Simulation summary

Compound & System & Method & Remark & Result \\
\hline
amorphous InGaZnO4 (cooled at 3 K/ps) & Ga atom (bonded to 4 O; 2.51 Å from the defect) at interstitial H (charge -1; as a hydroxyl; nearest metals Ga at 2.4 Å, Ga at 2.5 Å, Zn at 2.5 Å, Ga at 2.8 Å and In at 2.8 Å) & r2SCAN & such values missed their lab check; a learned potential made the glass; the structure isn't a minimum in HSE06; metals trap two of the electrons, and in HSE06 such forms are almost never as stable as charge +1; includes a lasting rearrangement of the glass; the sign means little, as η is near 1 & ⁷¹Ga quadrupolar coupling constant C_Q -12.9 MHz; EFG asymmetry parameter η 0.91 \\
a-InGaZnO (In:Ga:Zn = 1:3:2) & Ga atom (bonded to 5 O at 1.84 to 2.09 Å), defect-free, quenched sample 7 & r2SCAN & such values missed their lab check; a learned potential made the glass; the sign means little, as η is near 1 & ⁷¹Ga quadrupolar coupling constant C_Q 16.3 MHz; EFG asymmetry parameter η 0.91 \\
amorphous Ga2O3 & Ga atom (bonded to 5 O; to 4 O without the defect; 3.32 Å from the defect) at an O vacancy (charge 0; the missing O was bonded to 3 Ga; nearest metals Ga at 1.5 Å, Ga at 1.6 Å, Ga at 2.5 Å, Ga at 3.3 Å and Ga at 3.3 Å) & r2SCAN & such values missed their lab check; a learned potential made the glass & ⁷¹Ga quadrupolar coupling constant C_Q -15.4 MHz; EFG asymmetry parameter η 0.70 \\
a-InGaZnO (In:Ga:Zn = 3:1:2) & Ga atom (bonded to 5 O; 3.29 Å from the defect) at an O vacancy holding one H (charge -1; as H on metal; the missing O was bonded to 3 In and 1 Zn; nearest metals In at 1.7 Å, In at 2.1 Å, In at 2.5 Å, In at 2.7 Å and Zn at 3.7 Å) & HSE06 on r2SCAN geometries & such values missed their lab check; a learned potential made the glass; it may ionize in a larger cell; metals trap two of the electrons, and in HSE06 such forms are almost never as stable as charge +1 & ⁷¹Ga quadrupolar coupling constant C_Q 11.1 MHz \\
amorphous Ga-Zn oxide (Ga:Zn = 5:1) & Ga atom (bonded to 4 O; 3.49 Å from the defect) at interstitial H (charge +1; as a hydroxyl; nearest metals Zn at 2.4 Å, Ga at 2.6 Å, Ga at 2.6 Å, Zn at 2.8 Å and Zn at 2.8 Å) & r2SCAN & such values missed their lab check; a learned potential made the glass & ⁷¹Ga quadrupolar coupling constant C_Q 7.6 MHz; EFG asymmetry parameter η 0.66 \\